Simulation summary

At the DFT-r2SCAN level, the (100) surface plane of CaNi$_4$In$_6$ (space group I-42m, #121) (spin-unpolarized) shows an electron work function of 3.99 eV.

According to DFT-r2SCAN, the (001) surface plane of Y$_6$Ir$_5$ (space group I4/mmm, #139) has an electron work function of 3.74 eV.

At the DFT-r2SCAN level, the (151) surface plane of Hf$_2$Zn$_3$ (space group Cmcm, #63) shows an electron work function of 3.98 eV.

At the DFT-r2SCAN level, the (11-21) surface plane of PrFeCo$_4$ (space group P-6m2, #187) shows an electron work function of 3.66 eV.

According to DFT-r2SCAN, the (11-22) surface of hexagonal Mn5Si3 (space group P63/mcm) has an electron work function of 4.27 eV.

At the DFT-r2SCAN level, the (10-12) surface plane of Mn$_5$Ge$_3$ (space group P6$_3$/mcm, #193) shows an electron work function of 4.33 eV.

According to DFT-r2SCAN, the (110) surface plane of Nb$_4$V$_2$Si$_5$ (space group Ibam, #72) has an electron work function of 4.97 eV.

According to r2SCAN+rVV10, the (21-30) surface plane of Zr$_5$Sn$_3$B (space group P6$_3$/mcm, #193) has an electron work function of 4.39 eV.